DFT results

4H-SiC, silver-for-silicon substitution, 4H polytype, hexagonal (h) Si site, charge -1, 2 unpaired electrons, no free-carrier scattering, 1e20 defects/cm³, averaged over directions | r2SCAN + T-matrix and Boltzmann transport (remark: this method missed its lab check on dopants that give free carriers; the defect's scattering is probably a little low; leaves out scattering by the defect's spin or reorientation; may not be converged in the phonon mesh; rough, as its electronic state depends on the k-points; the force constants are rough; sensitive to a small gap between the defect's levels) | lattice thermal conductivity reduction at 300 K: 74 % | defect-induced thermal resistivity at 300 K: 6.8 m K/kW